With r2SCAN, we obtain for the (10-10) surface of NiCu5 [P-3m1] (4.3 Å film) an avg. NN distance r_NN of 2.418 angstrom, an extent of the slab's atomic coordinates along the surface normal of 3.461 angstrom and a min. internuclear distance of 2.340 angstrom.

With HSEsol, we obtain for a (100)-oriented surface of Ag7Al intermetallic [I4/mmm, no. 139] (thickness t = 8.1 Å) a WF of 4.4 eV.

With r²SCAN+rVV10, we obtain for the (100) surface of CuNiO2 [C2/m] (9.7 Å film) (remark: doubtful) an E_vac − E_VBM of 5.1 eV.

With r2SCAN, we obtain for a silver substitutional on copper in lanthanum copper oxide LaCu3O4 [Pm-3n, no. 223] (1/12 substitution) an average DOS within approximately ±0.4 eV of the Fermi level of 0.378 states/eV per atom.

Calculations on a gold substitutional on silicon in Mn5Si3-type Y5Si3 (1/12 substitution) with HSEsol yield an average DOS within approximately ±0.4 eV of the Fermi level of 0.517 states/eV per atom.

With r²SCAN+D3(BJ), we obtain for an isolated sheet of InGa5Te4S2 [Cm, no. 8] (1L nanosheet) a m_e* of 0.33 mₑ.

Calculations on a neutral interstitial hydrogen atom in BaIrGa2 intermetallic [P63/mmc, no. 194] (32-atom simulation cell) with HSEsol yield an average DOS within approximately ±0.4 eV of the Fermi level of 0.521 states/eV per atom.

With TM, we obtain for SrRuCoO6 [P312] a maximum site-projected spin moment of 0.851 μB.

Calculations on Ba6Os2N6O [R-3] with PBEsol yield an average DOS within approximately ±0.4 eV of the Fermi level of 0.600 states/eV per atom, a spin polarization near the Fermi level of 7.06 % and a maximum site-projected spin moment of 0.045 μB.

Calculations on the potassium tin iodide K2SnI6 [P21/c, no. 14] with PBEsol+D3(BJ) yield a m_e* of 0.61 mₑ.

With PBEsol, we obtain for In2CuCl2Br2 [I4/mmm] a cell parameter a of 4.681 angstrom, a length of lattice vector c of 15.86 angstrom, a density ρ of 5.008 g/cm3, an avg. NN distance r_NN of 2.638 angstrom and an average nearest-neighbor distance around In (CN = 9) of 3.254 angstrom.

With PBEsol+SOC, we obtain for a neutral native scandium interstitial in cesium scandium uranium selenide CsScUSe5 [Cmcm, no. 63] (32-atom simulation cell) an average DOS within approximately ±0.4 eV of the Fermi level of 0.870 states/eV per atom, a total magnetic moment per cell of 8.525 μB, a maximum site-projected spin moment of 1.985 μB and a largest orbital moment magnitude on any atom of 3.027 μB.

With PET-OMat-S (machine-learned potential), we obtain for Fe substituting for Mn in WMn2 [Fd-3m] (1 in 16) a substitution energy of 0.2 eV.

With r2SCAN, we obtain for Ru2CoNi [Pmmm] a computed band gap of 0.0 eV.

Calculations on Cl substituting for Br in a sheet of ZrS2Br2 (25% Cl) with LDA (remark: doubtful: the result may have an error that comes from the set-up or the analysis) yield an E_vac − E_VBM of 6.4 eV.

With PBEsol, we obtain for the iridium palladium cobalt silicide IrPdCo2Si2 [P4mm, no. 99] a S-wave velocity of the polycrystalline material of 2.740 km/s and a Debye temperature derived from elastic moduli of 398.4 K.

Calculations on the Cs2Al2P2S(110) surface [C2/m, no. 12] (thickness t = 11.2 Å) with LDA yield a conduction band minimum below the vacuum level of 1.5 eV.

With LDA, we obtain for a germanium substitutional on phosphorus (site 4 of 5) in In5GaP5As [P3m1, no. 156] (1/20 substitution) (remark: doubtful: the moment doesn't fit the electron count, so bands are partly filled on this k-mesh) a total magnetic moment per cell of 0.556 μB and a maximum site-projected spin moment of 0.085 μB.

Calculations on LaPdAg2In4 intermetallic [R-3m, no. 166] with PBEsol yield a bulk modulus K of 77 GPa.

With PET-OMat-S (machine-learned potential), we obtain for an indium substitutional on manganese in MnAl intermetallic [Pm-3m, no. 221] (1/16 substitution) a substitution energy of 2.4 eV.

Calculations on a scandium substitutional on titanium in ZrTiPd2Cu2Al2 [P-4m2, no. 115] (1/4 substitution) with r2SCAN yield an average DOS within approximately ±0.4 eV of the Fermi level of 0.445 states/eV per atom.

With PBEsol, we obtain for a (110) film of Ba3Zn2Ge4 (about 8 Å thick (on the ordered crystal's own axes), with Mg for the outermost Zn) an avg. NN distance r_NN of 2.758 angstrom, a thickness excluding van der Waals radii of 7.191 angstrom and a nearest-neighbor distance between a substituted site and the rest of the film of 2.568 angstrom.

Calculations on the scandium gallium oxide ScGaO3 [R-3, no. 148] with PBEsol yield a density ρ of 5.016 g/cm3, an avg. NN distance r_NN of 2.001 angstrom, a cell parameter a of 5.234 angstrom, a length of lattice vector c of 13.62 angstrom and an average nearest-neighbor distance around Ga (CN = 6) of 1.996 angstrom.

With LDA, we obtain for a (11-20)-oriented surface of ZrAuGa intermetallic [P-6m2, no. 187] (thickness t = 8.7 Å) a computed band gap of 0.0 eV.